Calculated properties

## amorphous Al2O3 network, reaction Al-O + H2S → Al-SH + H-O of one molecule with one Al-O bond, one bond chosen as representative, 1.82 Å long, coordination 5 O at the attacked Al and 3 Al at the leaving O, angles to the bond at that O 118° and 132°
r²SCAN+rVV10 results
remark: a learned potential made the glass
theoretical gamma-point energy gap of the simulation cell before exposure to the molecule: 4.31 eV
theoretical zone-centre energy gap of the cell before the neighbouring molecule reacts: 4.43 eV

## amorphous SiBCN with 8% H (modelled as Si28B24N54C8H10), reaction Si-N + H2O → Si-OH + H-N of one molecule with one Si-N bond, at one 1.71 Å bond picked as typical, with the attacked Si bonded to 3 N and 1 C, and the leaving N to 1 H and 2 Si at angles of 114° and 128° to the bond
PBE0-D3(BJ) on r²SCAN+rVV10 geometries results
remark: the glass is a bond-switching model; this glass's gap and easiest reactions may be those of defects; the attacked bond doesn't fully break
theoretical Eg(Γ) at the transition state: 3.85 eV
theoretical band gap Eg of the simulation cell (Γ point, product): 3.80 eV

## amorphous HfSiO4 network, reaction Hf-O + H2O → Hf-OH + H-O of one molecule with one Hf-O bond, for one 2.24 Å bond chosen as representative, with 6 O around the Hf under attack and 1 Si plus 2 Hf around the leaving O, at 104° and 127° to the bond
r²SCAN+rVV10 results
remark: a learned potential made the glass; the attacked bond doesn't fully break
theoretical Eg(Γ) at the transition state: 4.79 eV
theoretical band gap Eg of the simulation cell (Γ point, product): 4.86 eV

## amorphous LaAlO3 network, reaction La-O + HF → La-F + H-O of one molecule with one La-O bond, at one 2.22 Å bond selected for low product energy, attacked La coordinated by 6 O, leaving O by 3 La, La–O–La angles of 118° and 127° to the breaking bond
PBE0-D3(BJ) on r²SCAN+rVV10 geometries results
remark: a learned potential made the glass
theoretical gamma-point energy gap of the simulation cell before exposure to the molecule: 6.00 eV

## amorphous InGaZnO4, reaction Zn-O + HF → Zn-F + H-O of one molecule with one Zn-O bond, at one 1.99 Å bond picked for a low product, with the attacked Zn bonded to 4 O, and the leaving O to 1 Ga, 1 Zn and 1 In at angles of 100° and 116° to the bond
PBE0-D3(BJ) on r²SCAN+rVV10 geometries results
remark: a learned potential made the glass
theoretical gamma-point energy gap of the simulation cell before exposure to the molecule: 3.42 eV

## Si32C16O48H32 supercell representing OSG (SiCOH) with one CH2 bridge per three oxygen bridges, reaction Si-O + H2O → Si-OH + H-O of one molecule with one Si-O bond, one bond selected for low E_product, r = 1.62 Å, θ(Si–O–Si) = 162°, nearest neighbors of attacked Si: 4 O, of leaving O: 2 Si
PBE0-D3(BJ) on r²SCAN+rVV10 geometries results
remark: the glass is a bond-switching model
theoretical gamma-point energy gap of the simulation cell before exposure to the molecule: 7.01 eV
theoretical zone-centre energy gap of the cell before the neighbouring molecule reacts: 7.02 eV
theoretical Eg(Γ) at the transition state: 7.00 eV
theoretical band gap Eg of the simulation cell (Γ point, product): 7.02 eV

## non-crystalline silicon oxycarbide containing 9 atom % C but no H (simulation cell Si42C10O64), reaction Si-O + NH3 → Si-NH2 + H-O of one molecule with one Si-O bond, for one 1.67 Å Si–O bond chosen for its low-energy transition state, attacked Si coordinated by 4 O, leaving O by 2 Si, Si–O–Si angle 158°
r²SCAN+rVV10 results
remark: the glass is a bond-switching model
theoretical gamma-point energy gap of the simulation cell before exposure to the molecule: 5.06 eV
theoretical zone-centre energy gap of the cell before the neighbouring molecule reacts: 5.02 eV
theoretical Eg(Γ) at the transition state: 4.63 eV
theoretical band gap Eg of the simulation cell (Γ point, product): 5.02 eV

## amorphous GeO2 network, reaction Ge-O + H2O → Ge-OH + H-O of one molecule with one Ge-O bond, for one 1.75 Å Ge–O bond chosen for its low-energy transition state, attacked Ge coordinated by 4 O, leaving O by 2 Ge, Ge–O–Ge angle 126°
PBE0-D3(BJ) on r²SCAN+rVV10 geometries results
remark: a learned potential made the glass
theoretical gamma-point energy gap of the simulation cell before exposure to the molecule: 6.01 eV
theoretical zone-centre energy gap of the cell before the neighbouring molecule reacts: 5.72 eV
theoretical Eg(Γ) at the transition state: 5.97 eV
theoretical band gap Eg of the simulation cell (Γ point, product): 5.81 eV

## low-density SiO2 glass, reaction Si-O + H2O → Si-OH + H-O of one molecule with one Si-O bond, for one 1.63 Å Si–O bond chosen for its low-energy transition state, attacked Si coordinated by 4 O, leaving O by 2 Si, Si–O–Si angle 125°
PBE0-D3(BJ) on r²SCAN+rVV10 geometries results
remark: the glass is a bond-switching model
theoretical gamma-point energy gap of the simulation cell before exposure to the molecule: 8.24 eV
theoretical zone-centre energy gap of the cell before the neighbouring molecule reacts: 7.83 eV
theoretical Eg(Γ) at the transition state: 7.89 eV
theoretical band gap Eg of the simulation cell (Γ point, product): 8.29 eV

## amorphous Si4O5N2 network, reaction Si-N + NH3 → Si-NH2 + H-N of one molecule with one Si-N bond, at one 1.84 Å bond picked for a low transition state and for a low product, with the attacked Si bonded to 3 O and 1 N, and the leaving N to 3 Si at angles of 110° and 142° to the bond
PBE0-D3(BJ) on r²SCAN+rVV10 geometries results
remark: a learned potential made the glass; the molecule falls apart with no barrier
theoretical band gap Eg of the simulation cell (Γ point, product): 6.41 eV

## hydrogenated a-SiCN containing 39 atom % H (Si36N22C28H54 supercell), reaction Si-C + H2 → Si-H + H-C of one molecule with one Si-C bond, attack on Si bonded to 2 N and 2 C, cleaving one 1.95 Å bond to C that carries 1 H and 3 Si, at 85°, 108° and 122° to that bond, site chosen for low TS energy
r²SCAN+rVV10 results
remark: the glass is a bond-switching model
theoretical gamma-point energy gap of the simulation cell before exposure to the molecule: 3.89 eV
theoretical zone-centre energy gap of the cell before the neighbouring molecule reacts: 3.92 eV
theoretical Eg(Γ) at the transition state: 2.72 eV
theoretical band gap Eg of the simulation cell (Γ point, product): 4.11 eV

## amorphous hydrogenated silicon carbide (a-SiC:H) containing 42 at.% hydrogen (Si40C44H60 model), reaction Si-Si + HF → Si-F + H-Si of one molecule with one Si-Si bond, single representative site, bond length 2.21 Å, nearest neighbors 1 H, 2 C and 1 Si for the attacked Si and 3 C and 1 Si for the leaving Si, whose other bonds lie at 88°, 100° and 115° to the breaking bond
PBE0-D3(BJ) on r²SCAN+rVV10 geometries results
remark: the glass is a bond-switching model; the attacked bond doesn't fully break
theoretical Eg(Γ) at the transition state: 4.28 eV
theoretical band gap Eg of the simulation cell (Γ point, product): 4.15 eV

## amorphous Al2SiO5 network, reaction Si-O + NH3 → Si-NH2 + H-O of one molecule with one Si-O bond, for a representative 1.66 Å bond between the Si under attack (bound to 4 O) and the leaving-group O (bound to 1 Si and 2 Al, at 106° and 116° to the bond)
PBE0-D3(BJ) on r²SCAN+rVV10 geometries results
remark: a learned potential made the glass; the attacked bond doesn't fully break
theoretical Eg(Γ) at the transition state: 6.32 eV
theoretical band gap Eg of the simulation cell (Γ point, product): 6.49 eV

## amorphous SiO2 with one OH group per six Si atoms (Si36O75H6 model), reaction Si-OH + H2O → Si-OH + H2O of one molecule with one Si-OH bond, one site selected for low TS energy, d(Si–O) = 1.62 Å, ∠Si–O–H = 114°, attacked Si with 4 O neighbors, leaving O with 1 H and 1 Si
PBE0-D3(BJ) on r²SCAN+rVV10 geometries results
remark: the glass is a bond-switching model
theoretical gamma-point energy gap of the simulation cell before exposure to the molecule: 8.18 eV
theoretical zone-centre energy gap of the cell before the neighbouring molecule reacts: 7.97 eV
theoretical band gap Eg of the simulation cell (Γ point, product): 8.28 eV

## amorphous Si2N2O, reaction Si-N + H2 → Si-H + H-N of one molecule with one Si-N bond, at one 1.77 Å bond picked for a low transition state, with the attacked Si bonded to 4 N, and the leaving N to 3 Si at angles of 120° and 132° to the bond
PBE0-D3(BJ) on r²SCAN+rVV10 geometries results
remark: a learned potential made the glass
theoretical gamma-point energy gap of the simulation cell before exposure to the molecule: 5.91 eV
theoretical zone-centre energy gap of the cell before the neighbouring molecule reacts: 5.93 eV
theoretical band gap Eg of the simulation cell (Γ point, product): 5.79 eV

## H-containing amorphous SiOCN (11 at.% H, simulated as Si40O40N18C10H14), reaction Si-O + HF → Si-F + H-O of one molecule with one Si-O bond, for one 1.63 Å bond taken as typical, with O (2-fold coordinated by Si, bond angle 126°) displaced from the attacked Si (coordinated to 2 O, 1 N and 1 C)
r²SCAN+rVV10 results
remark: the glass is a bond-switching model
theoretical gamma-point energy gap of the simulation cell before exposure to the molecule: 4.68 eV
theoretical zone-centre energy gap of the cell before the neighbouring molecule reacts: 4.75 eV